hexagonal Al2SbAs in #187, superlattice, 1/1 stacking
functional: PBEsol
E_f: -0.10 eV/atom

AlB2-type HfB2 in P6/mmm
functional: HSE06
E_f: -1.09 eV/atom
experiment: formation enthalpy -80 kcal/mol (298 K)